Computed values

RPBE//rev-vdW-DF2 gives the reaction Ir(hfac)(CO)2* → Ir(CO)2* + hfac* on Ir(211) precovered with 2.2 Si per nm² (1.82 nm² cell, hfac: hexafluoroacetylacetonate) (remark: the barrier may be too high, as the path starts above the reactants' lowest state; the saddle has no imaginary mode on a rigid slab; it binds differently on the clean surface) an ETS(covered) − ETS(clean), both relative to the gas phase of 1.85 eV.

r2SCAN+rVV10//rev-vdW-DF2 predicts that the reaction HCOOH* → HCOO* + H* on Mo(321) precovered with 3.0 (CH3)3CN per nm² (1.67 nm² cell) (remark: the same calculation in rev-vdW-DF2 missed its lab check on clean surfaces' barriers; the layer has a lower arrangement that the search missed; counts from the reactant's rearranged layer; the search may have missed a lower arrangement of the layer; the clean surface's cell may differ in width) has an ETS(covered) − ETS(clean), both relative to the gas phase of 0.18 eV.

optB88-vdW//rev-vdW-DF2 gives the reaction Ru(CH2CHCHCH2)(PhEt)* → Ru(CH2CHCCH2)(PhEt)* + H* on Ru(10-15) precovered with 5.9 CO per nm² (1.69 nm² cell, PhEt: ethylbenzene) (remark: the same calculation in rev-vdW-DF2 missed its lab check on clean surfaces' barriers) an ETS(covered) − ETS(clean), both relative to the gas phase of 0.42 eV.

optB88-vdW//rev-vdW-DF2 gives the reaction Rh(acac)(CO)2* → Rh(CH3C(O)CHC(CH2)O)(CO)2* + H* on Rh(211) precovered with 7.9 O per nm² (1.78 nm² cell, acac: acetylacetonate) (remark: the same calculation in rev-vdW-DF2 missed its lab check on clean surfaces' barriers; the layer rearranges into a higher form than its reference, and a lower one may exist; it binds differently on the clean surface) an ETS(covered) − ETS(clean), both relative to the gas phase of 2.77 eV.

rev-vdW-DF2 gives the reaction Ni(CH2CHCH2)(Cp)* → Ni(Cp)* + CH2CHCH2* on Ni/Si-terminated NiSi(111) precovered with 1.9 (Cp) per nm² (supercell area of 1.54 nm²) (remark: this method missed its lab check on clean surfaces' barriers; the clean surface was searched harder than the layer; DFT didn't follow the whole path; the clean surface's cell may differ in width; it binds differently on the clean surface) an ETS(covered) − ETS(clean), both relative to the gas phase of -0.24 eV.

rev-vdW-DF2 predicts that the reaction Co(CH2CHCH2)(CO)3* → Co(CO)3* + CH2CHCH2* on Co/Si-terminated CoSi(100) precovered with 5.1 I per nm² (1.56 nm² cell) (remark: this method missed its lab check on clean surfaces' barriers; it binds differently on the clean surface) has an ETS(covered) − ETS(clean), both relative to the gas phase of 1.14 eV.